{"formula": "a-InGaZnO4 cooled at a rate of 270 × 10¹² K/s", "case": "O atom (bonded to 1 In, 1 Ga and 1 Zn; 2.69 Å from the defect) at an O vacancy holding one H (charge -1; as H on metal; the missing O was bonded to 2 In, 1 Ga and 1 Zn; nearest metals Ga at 1.8 Å, Zn at 1.9 Å, In at 2.3 Å, In at 3.5 Å and In at 3.6 Å)", "xc": "LAK on r2SCAN geometries", "remark": "such values missed their lab check; a learned potential made the glass; metals trap two of the electrons, and in HSE06 such forms are almost never as stable as charge +1; includes a lasting rearrangement of the glass", "oxygen-17 quadrupolar coupling C_Q [MHz]": 2.24}